DFT results

r²SCAN gives the N_O defect in baddeleyite-type HfO2 (O site with CN = 3, net defect charge -1 e) a nearest-neighbor N–Hf distance of 1.98 angstrom, a k_stretch(N–Hf) for the nearest Hf of 13.5 eV/Å², a 2nd shortest N-Hf interatomic distance around N of 2.00 angstrom, a bond-stretching force constant between nitrogen and its 2nd closest hafnium atom of 11.5 eV/Å², an interatomic distance r(N–Hf) to the 3rd closest Hf atom of 2.07 angstrom and a N–Hf stretching force constant for the 3rd nearest Hf atom of 7.7 eV/Å².